Simulation summary

Compound  Case  Functional  Remark  Result
O-site Cl dopant in amorphous InGaZnO (In/Ga/Zn = 5/1/3)  charge +1, as a chloride ion, with Cl bonded to In at 2.50 Å, In at 2.64 Å, Zn at 2.74 Å  r2SCAN meta-GGA  a learned potential made the glass  highest harmonic wavenumber of the defect with the host atoms frozen 258 cm-1; Bader effective charge of that Cl -0.64 e
one F atom replacing one O atom in a-InGaZnO$_4$ at a reduced density of 5.24 g/cm³  charge -1, as a fluoride ion, with two electrons trapped near it, with F bonded to Ga at 1.86 Å, Zn at 2.37 Å  r2SCAN meta-GGA  a learned potential made the glass; the ion has left its site, so it's more like an interstitial near a neutral vacancy  highest harmonic wavenumber of the defect with the host atoms frozen 459 cm-1; Bader effective charge of that F -0.80 e
substitutional fluorine impurity (F_O) in amorphous Ga$_2$O$_3$  charge -1, as a fluoride ion, with two electrons trapped near it, with F bonded to Ga at 1.96 Å, Ga at 1.99 Å  r2SCAN meta-GGA  a learned potential made the glass; the ion has left its site, so it's more like an interstitial near a neutral vacancy  highest harmonic wavenumber of the defect with the host atoms frozen 445 cm-1; Bader effective charge of that F -0.80 e
nitrogen substituting for oxygen in amorphous gallium zinc oxide with Ga:Zn = 2:1  charge -1, as a nitride ion, with N bonded to Ga at 1.90 Å, Ga at 1.93 Å, Ga at 1.96 Å, Ga at 1.99 Å  r2SCAN meta-GGA  a learned potential made the glass  highest harmonic wavenumber of the defect with the host atoms frozen 664 cm-1; Bader effective charge of that N -1.66 e
amorphous indium gallium zinc oxide (In:Ga:Zn = 4:1:1 in atomic ratio) with interstitial chlorine  charge -1, as a chloride ion, with Cl bonded to Zn at 2.31 Å, Zn at 2.52 Å, In at 2.63 Å  r2SCAN meta-GGA  a learned potential made the glass  highest harmonic wavenumber of the defect with the host atoms frozen 238 cm-1; Bader effective charge of that Cl -0.64 e
fluorine substituting for oxygen in amorphous indium gallium oxide with In:Ga = 1:1  charge +1, as a fluoride ion, with F bonded to Ga at 1.90 Å, In at 2.25 Å  r2SCAN meta-GGA  a learned potential made the glass  highest harmonic wavenumber of the defect with the host atoms frozen 434 cm-1; Bader effective charge of that F -0.80 e
water molecule taken up intact or as two OH groups by an amorphous oxide of indium, gallium and zinc in the atomic ratio 1:2:1  charge 0, as two hydroxyls, with O bonded to Ga at 1.88 Å, Ga at 1.90 Å, and O bonded to Ga at 1.98 Å, Ga at 2.00 Å  r2SCAN meta-GGA  a learned potential made the glass  highest harmonic wavenumber of the defect with the host atoms frozen 3717 cm-1; mean atoms-in-molecules (AIM) charge of that oxygen -1.29 e
interstitial F in amorphous Ga-Zn oxide (Ga:Zn = 1:1)  charge -1, as a fluoride ion, with F bonded to Zn at 1.96 Å, Zn at 2.09 Å  r2SCAN meta-GGA  a learned potential made the glass  highest harmonic wavenumber of the defect with the host atoms frozen 394 cm-1; Bader effective charge of that F -0.80 e
fluorine substituting for oxygen in amorphous indium gallium oxide with In:Ga = 3:1  charge +1, as a fluoride ion, with F bonded to In at 2.21 Å, In at 2.27 Å  r2SCAN meta-GGA  a learned potential made the glass  highest harmonic wavenumber of the defect with the host atoms frozen 323 cm-1; Bader effective charge of that F -0.81 e
amorphous indium gallium zinc oxide (In:Ga:Zn = 1:1:2 in atomic ratio) with interstitial oxygen  charge -2, as an oxide ion, with O bonded to Ga at 1.91 Å, Ga at 1.94 Å, Zn at 2.01 Å, Zn at 2.01 Å  r2SCAN meta-GGA  a learned potential made the glass  highest harmonic wavenumber of the defect with the host atoms frozen 597 cm-1; Bader effective charge of that O -1.31 e
fluorine substituting for oxygen in amorphous gallium zinc oxide with Ga:Zn = 1:5  charge -1, as a fluoride ion, with two electrons trapped near it, with F bonded to Zn at 2.04 Å, Zn at 2.06 Å, Zn at 2.15 Å  r2SCAN meta-GGA  a learned potential made the glass; in a larger cell the conduction band may take its electrons  highest harmonic wavenumber of the defect with the host atoms frozen 359 cm-1; Bader effective charge of that F -0.81 e
chlorine substituting for oxygen in amorphous indium zinc oxide with In:Zn = 1:2  charge -1, as a chloride ion, with two electrons trapped near it, with Cl bonded to Zn at 2.27 Å, Zn at 2.50 Å, In at 2.92 Å  r2SCAN meta-GGA  a learned potential made the glass; the ion has left its site, so it's more like an interstitial near a neutral vacancy; in a larger cell the conduction band may take its electrons  highest harmonic wavenumber of the defect with the host atoms frozen 284 cm-1; Bader effective charge of that Cl -0.69 e